formula	space group	theory	bulk modulus B [GPa]
HfZrNb4Mo2C6	Pm	PET-OMat-S (machine-learned potential)	243
Fe3MoB4	Cc	MACE-MPA-0 (machine-learned potential)	244
Bi2CoLa4	I4/mmm	DFT (PBEsol)	55
MgGeSe2	P4/mmm	r2SCAN meta-GGA	65
NaSbSe2	R-3m	PET-OMat-S (machine-learned potential)	36
PdCuIr10	P-6m2	MACE-MPA-0 (machine-learned potential)	330
PdCs2O2	Immm	SevenNet-l3i5+D3(BJ) (machine-learned potential)	58
Ni7Sb	Fm-3m	PET-OMat-S (machine-learned potential)	178